Calculated properties

Within DD-r2SCAN, N on O's site in monoclinic ZrO2 (space group P21/c) (on the O site with 3 Zr neighbours at a mean 2.09 Å, net spin 1 μB at charge +2 and 0 μB at charge +1, in a metastable form at charge +2) (remark: one charge is never the lowest (negative U); the host also self-traps holes; such values missed their lab check) is found to have a vertical optical emission energy, defect to valence band, charge +1 before capture of 0.74 eV and a Franck-Condon photoionization energy for hole release from charge +2 of 3.44 eV.
Within DD-r2SCAN, the complex formed by interstitial H and Zr-site Y (H_i–Y_Zr) in ordered Hf0.5Zr0.5O2 (space group Pc) (net spin moment: 1 μB for charge +1, 0 μB for charge 0, metastable defect configuration for charge 0) (remark: the same atoms are lower as another defect; such values missed their lab check) is found to have a vertical optical emission energy, conduction band to defect, charge +1 before capture of 4.07 eV.
Within HISS, the complex formed by Pt on a lattice site and Bi on a lattice site (Pt_Si–Bi_Si) in Si (net spin moment: 1 μB for charge 0, 0 μB for charge -1, metastable defect configuration for charge -1) (remark: the spin is unsure; such values missed their lab check) is found to have a vertical optical emission energy, conduction band to defect, charge 0 before capture of 0.27 eV, a vertical optical ionization energy, electron to the conduction band, initial charge state -1 of 0.45 eV, a vertical optical emission energy, defect to valence band, charge -1 before capture of 0.97 eV and a Franck-Condon photoionization energy for hole release from charge 0 of 1.15 eV.
Within HISS, C on O's site in rutile SnO2 (space group P42/mnm) (net spin 0 μB at charge 0 and 1 μB at charge -1) (remark: one charge is never the lowest (negative U); a lower electronic state was found; such values missed their lab check) is found to have a vertical optical emission energy, conduction band to defect, charge 0 before capture of 0.38 eV, a vertical optical ionization energy, electron to the conduction band, initial charge state -1 of 2.19 eV, a vertical optical emission energy, defect to valence band, charge -1 before capture of 1.86 eV and a Franck-Condon photoionization energy for hole release from charge 0 of 3.67 eV.
The complex formed by an Al vacancy and N-site C (V_Al–C_N) in Al1 N1 (spin-polarized, total moment 1 μB at charge state +3 and 0 μB at charge state +2) was studied in HISS (remark: it has rearranged away from the named sites; the same atoms are lower as another defect; an unsure charge correction; such values missed their lab check), where its vertical optical emission energy, conduction band to defect, charge +3 before capture equals 3.86 eV, its vertical optical ionization energy, electron to the conduction band, initial charge state +2 equals 6.19 eV, its vertical optical emission energy, defect to valence band, charge +2 before capture equals 0.43 eV and its Franck-Condon photoionization energy for hole release from charge +3 equals 2.76 eV.
Within DD-r2SCAN, the complex formed by a Ga vacancy and Ga-site Mg (V_Ga–Mg_Ga) in Ga1 N1 (spin-polarized, total moment 2 μB at charge state -2 and 1 μB at charge state -3) (remark: the pair isn't bound at some charges; such values missed their lab check) is found to have a vertical optical emission energy, conduction band to defect, charge -2 before capture of 0.53 eV, a vertical optical ionization energy, electron to the conduction band, initial charge state -3 of 1.82 eV, a vertical optical emission energy, defect to valence band, charge -3 before capture of 1.87 eV and a Franck-Condon photoionization energy for hole release from charge -2 of 3.16 eV.
The complex formed by an O vacancy and Al-site Ga (V_O–Ga_Al) in sapphire (Al2O3) (net spin moment: 0 μB for charge +2, 1 μB for charge +1, metastable defect configuration for charge +2) was studied in DFT-r2SCAN (remark: one charge is never the lowest (negative U); such energies were too low in their lab check), where its vertical optical emission energy, conduction band to defect, charge +2 before capture equals 3.29 eV, its vertical optical ionization energy, electron to the conduction band, initial charge state +1 equals 6.35 eV, its vertical optical emission energy, defect to valence band, charge +1 before capture equals 0.80 eV and its Franck-Condon photoionization energy for hole release from charge +2 equals 3.86 eV.